PBEsol gives Cd₃PbS₄ in #221 (remark: doubtful: the cell and its end members may not have kept one structure) an energy of mixing from PbS and CdS in the Fm-3m structure of 52.88 meV/atom.